First-principles data

Compound, Space group, Theory, Net magnetic moment [μB per atom]
RhCuAl₂, P4/mmm, r2SCAN, 0.00